Computed values

* LiYSe2 (P3m1): PET-MAD-S 1.6 (machine-learned potential) minimum optical phonon frequency ω_min at the Γ point (imaginary modes negative) 106.5 1/cm